Calculated properties

Formula; Symmetry; Theory; E_f [eV/atom]
ReAl; Pm-3m; r2SCAN meta-GGA; -0.01
PaNS; P4/nmm; r2SCAN+D4; -2.17